cubic diamond (carbon)
functional: DFT (r2SCAN)
mass density: 3.546 g/cm³
mean NN distance: 1.540 Å
lattice parameter along the a axis: 3.557 Å
mean distance between the carbon site and the 4 closest atoms: 1.540 Å
measured: density = 3.52 g/cm³ (diamond, 300 K), a = 3.56 Å (diamond, 298 K)

Zr₂S₃Se (P3m1, trigonal)
functional: PBE+D3(BJ)
mass density: 4.476 g/cm³
mean NN distance: 2.591 Å
lattice parameter along the a axis: 3.567 Å
mean distance between the zirconium site and the 6 closest atoms: 2.604 Å

PbSi₃C₂Ge₂ (P3m1, trigonal)
functional: rVV10
mass density: 5.568 g/cm³
mean NN distance: 2.182 Å
lattice parameter along the a axis: 3.225 Å
c lattice constant: 15.26 Å
average Pb-site bond length (first coordination sphere): 2.508 Å

Ba₂FeWO₆ (Fm3̄m, cubic), under biaxial strain of +1% in the (001) plane
functional: DFT (PBEsol)
mass density: 7.620 g/cm³
mean NN distance: 2.141 Å
minimum first-shell distance around O: 1.942 Å
longest O bond length in the first coordination shell: 2.126 Å
ε⊥ (normal to the (001) plane): -0.988 %

Y₂RuAlO₆ (Fm3̄m, cubic)
functional: DFT (PBE)
mass density: 5.994 g/cm³
mean NN distance: 2.028 Å
lattice parameter along the a axis: 7.636 Å
mean distance between the ruthenium site and the 6 closest atoms: 1.975 Å

rocksalt lead monotelluride (Fm3̄m, cubic)
functional: DFT (r2SCAN)
mass density: 7.971 g/cm³
mean NN distance: 3.267 Å
lattice parameter along the a axis: 6.534 Å
mean distance between the lead site and the 6 closest atoms: 3.267 Å
measured: density = 8.164 g/cm³ (altaite, 293 K), a = 6.461 Å (single crystal, undoped)

BiVO4 (P-4m2)
functional: DFT (PBE)
mass density: 7.247 g/cm³
mean NN distance: 2.043 Å
lattice parameter along the a axis: 3.469 Å
c lattice constant: 6.168 Å
mean distance between the vanadium site and the 4 closest atoms: 1.878 Å
measured: BiVO4 (pucherite, Pbcn): density = 6.69 g/cm³

TiWO₅ (Pmm2, orthorhombic)
functional: DFT (PBEsol)
mass density: 5.660 g/cm³
mean NN distance: 1.826 Å
lattice parameter along the a axis: 3.817 Å
lattice parameter b: 12.65 Å
c lattice constant: 3.788 Å
mean distance between the titanium site and the 5 closest atoms: 1.943 Å